Simulation summary

At the CCSD(T)//ωB97X-D3(BJ) level, gaseous SiH3Me (name: methylsilane) (remark: not checked against measurements) shows a vertical ionization potential of 11.76 eV and an ionization energy (adiabatic) of 10.47 eV. At the r2SCAN-D4//ωB97X-D3(BJ) level, gaseous Al(OAc)3 (name: tris(acetato)aluminium) (remark: not checked against measurements) shows a vertical ionization potential of 9.98 eV and an AIE (cation rearranges) of 9.36 eV. At the PBE0-D3(BJ)//ωB97X-D3(BJ) level, gaseous GeH2(GeH3) (name: (germyl)dihydridogermanium) (remark: not checked against measurements) shows a vertical ionization potential of 8.19 eV, an ionization energy (adiabatic) of 7.46 eV, an electron affinity (vertical) of 1.20 eV, an electron affinity E(optimized neutral) − E(optimized anion) of 2.03 eV and an E(neutral) − E(anion) at the anion's equilibrium geometry of 2.67 eV. At the B2GP-PLYP-D3(BJ)//ωB97X-D3(BJ) level, gaseous AlCl(NiPr2) (name: chloro(diisopropylamido)aluminium) (remark: not checked against measurements) shows a vertical ionization potential of 7.73 eV, an ionization energy (adiabatic) of 6.22 eV, an electron affinity (vertical) of 1.13 eV, an electron affinity E(optimized neutral) − E(optimized anion) of 1.63 eV and an E(neutral) − E(anion) at the anion's equilibrium geometry of 2.08 eV. According to PBE0-D3(BJ)//ωB97X-D3(BJ), gaseous TiF4(NCMe) (name: (acetonitrile)tetrafluorotitanium) (remark: not checked against measurements) has a vertical ionization potential of 12.70 eV, an AIE (cation rearranges) of 10.62 eV, an electron affinity (vertical) of 0.34 eV, an AEA to a weakly bound anionic complex of fragments of 1.59 eV and a VDE of the anion (dissociated into weakly bound fragments) of 3.11 eV. According to PBE0-D3(BJ)//ωB97X-D3(BJ), gaseous Hf(OMe) (name: methoxohafnium) (remark: not checked against measurements) has a vertical ionization potential of 6.27 eV and an ionization energy (adiabatic) of 6.13 eV. According to r2SCAN-D4//ωB97X-D3(BJ), gaseous IrCp(CO)(NCMe) (name: (acetonitrile)(carbonyl)(cyclopentadienyl)iridium) (remark: not checked against measurements) has a vertical ionization potential of 6.15 eV, an ionization energy (adiabatic) of 6.09 eV, an AEA to a weakly bound anionic complex of fragments of 0.51 eV and a VDE of the anion (dissociated into weakly bound fragments) of 2.19 eV.